DFT results

r²SCAN + T-matrix and Boltzmann transport run on 3C-SiC (F-43m), Li on C's site, charge +3, Li relaxed off the site, like an interstitial beside a vacancy, no free-carrier scattering, 1e20 defects/cm³ (remark: this method missed its lab check on dopants that give free carriers; the defect's scattering is probably a little low; may not be converged in the phonon mesh) finished: lattice contribution to the thermal conductivity at 200 K = 320 W/m·K, lattice contribution to the thermal conductivity at 400 K = 169 W/m·K, lattice contribution to the thermal conductivity at 600 K = 121 W/m·K
r²SCAN + T-matrix and Boltzmann transport run on boron nitride (BN) (F-43m), As in an interstitial position, q = -1, n_def = 1 × 10²⁰ cm⁻³, no scattering by free carriers (remark: this method missed its lab check on dopants that give free carriers; the defect's scattering is probably a little low) finished: lattice contribution to the thermal conductivity at 200 K = 415 W/m·K, lattice contribution to the thermal conductivity at 400 K = 222 W/m·K, lattice contribution to the thermal conductivity at 600 K = 193 W/m·K
PBEsol (partly with r²SCAN force constants) + T-matrix and Boltzmann transport run on β-Si3N4 (P63/m), Zn on Si's site, charge -2, no free-carrier scattering, 1e20 defects/cm³, averaged over directions (remark: the same calculation in r2SCAN missed its lab check on dopants that give free carriers; the defect's scattering is probably a little low; may not be converged in the phonon mesh; this method makes the pure crystal's conductivity far too high) finished: lattice contribution to the thermal conductivity at 200 K = 90.0 W/m·K, lattice contribution to the thermal conductivity at 400 K = 51.6 W/m·K, lattice contribution to the thermal conductivity at 600 K = 37.7 W/m·K
PBEsol (partly with r²SCAN force constants) + T-matrix and Boltzmann transport run on wurtzite gallium mononitride (P63mc), Cl atom occupying a N lattice site, charge state +2, free-carrier scattering neglected, defect concentration 1 × 10²⁰ cm⁻³, directionally averaged (remark: the same calculation in r2SCAN missed its lab check on dopants that give free carriers; the defect's scattering is probably a little low) finished: lattice contribution to the thermal conductivity at 200 K = 174 W/m·K, lattice contribution to the thermal conductivity at 400 K = 88.2 W/m·K, lattice contribution to the thermal conductivity at 600 K = 62.0 W/m·K
PBEsol (partly with r²SCAN force constants) + T-matrix and Boltzmann transport run on magnesium monoxide (MgO) (Fm-3m), Er atom occupying a Mg lattice site, q = +1, n_def = 1 × 10²⁰ cm⁻³, no scattering by free carriers (remark: the same calculation in r2SCAN missed its lab check on dopants that give free carriers; the defect's scattering is probably a little low) finished: lattice contribution to the thermal conductivity at 200 K = 49.2 W/m·K, lattice contribution to the thermal conductivity at 400 K = 28.8 W/m·K, lattice contribution to the thermal conductivity at 600 K = 19.6 W/m·K
r²SCAN + T-matrix and Boltzmann transport run on zinc-blende gallium monoarsenide, Se atom occupying an As lattice site, q = +1, n_def = 1 × 10²⁰ cm⁻³, no scattering by free carriers (remark: this method missed its lab check on dopants that give free carriers; the defect's scattering is probably a little low) finished: lattice contribution to the thermal conductivity at 200 K = 59.3 W/m·K, lattice contribution to the thermal conductivity at 400 K = 28.0 W/m·K, lattice contribution to the thermal conductivity at 600 K = 17.9 W/m·K
r²SCAN + T-matrix and Boltzmann transport run on zinc-blende GeSi, Pt atom occupying a Si lattice site, ordered cell, neutral defect density 1e20 cm⁻³ (remark: this method missed its lab check; may not be converged in the phonon mesh; rough, as its electronic state depends on the k-points; the real, disordered material conducts heat much less well; rough, as an atom is too loosely held to be harmonic) finished: lattice contribution to the thermal conductivity at 200 K = 18.3 W/m·K, lattice contribution to the thermal conductivity at 400 K = 15.7 W/m·K, lattice contribution to the thermal conductivity at 600 K = 13.6 W/m·K
HSE06 (partly with r²SCAN force constants) + T-matrix and Boltzmann transport run on carbon (C) (Fd-3m), F in an interstitial position, charge state q = 0, spin S = 1/2, defect density 1×10²⁰ cm⁻³ (remark: the same calculation in r2SCAN missed its lab check; leaves out scattering by the defect's spin or reorientation; from a small supercell, whose images affect the defect strongly; rough, as an atom is too loosely held to be harmonic) finished: lattice contribution to the thermal conductivity at 200 K = 1210 W/m·K, lattice contribution to the thermal conductivity at 400 K = 752 W/m·K, lattice contribution to the thermal conductivity at 600 K = 591 W/m·K
HSE06 (partly with r²SCAN force constants) + T-matrix and Boltzmann transport run on zinc-blende InP (F-43m), Ge on In's site, charge +1, no free-carrier scattering, 1e20 defects/cm³ (remark: the same calculation in r2SCAN missed its lab check on dopants that give free carriers; the defect's scattering is probably a little low) finished: lattice contribution to the thermal conductivity at 200 K = 59.0 W/m·K, lattice contribution to the thermal conductivity at 400 K = 31.2 W/m·K, lattice contribution to the thermal conductivity at 600 K = 20.6 W/m·K
r²SCAN + T-matrix and Boltzmann transport run on w-aluminium nitride, Ca atom occupying an Al lattice site, charge state -1, free-carrier scattering neglected, defect concentration 1 × 10²⁰ cm⁻³, directionally averaged (remark: this method missed its lab check on dopants that give free carriers; the defect's scattering is probably a little low) finished: lattice contribution to the thermal conductivity at 200 K = 244 W/m·K, lattice contribution to the thermal conductivity at 400 K = 124 W/m·K, lattice contribution to the thermal conductivity at 600 K = 85.8 W/m·K
HSE06 (partly with r²SCAN force constants) + T-matrix and Boltzmann transport run on IGZO (ZnInGaO4) (R3m), P atom occupying an O lattice site, ordered model, off-center P at the O site with 3 Ga and 1 Zn neighbors, q = +1, defect density 1e20 cm⁻³, without phonon-carrier scattering, isotropic average (remark: the same calculation in r2SCAN missed its lab check on dopants that give free carriers; the defect's scattering is probably a little low; the real, disordered material conducts heat much less well) finished: lattice contribution to the thermal conductivity at 200 K = 28.7 W/m·K, lattice contribution to the thermal conductivity at 400 K = 13.9 W/m·K, lattice contribution to the thermal conductivity at 600 K = 9.35 W/m·K
PBEsol (partly with r²SCAN force constants) + T-matrix and Boltzmann transport run on diamond-cubic germanium, S substitutional, with 1 × 10²⁰ cm⁻³ of charge-neutral defects (remark: the same calculation in r2SCAN missed its lab check; rough, as its electronic state depends on the k-points; the host's gap nearly or wholly closes in this functional; the force constants are rough) finished: lattice contribution to the thermal conductivity at 200 K = 41.7 W/m·K, lattice contribution to the thermal conductivity at 400 K = 23.9 W/m·K, lattice contribution to the thermal conductivity at 600 K = 16.5 W/m·K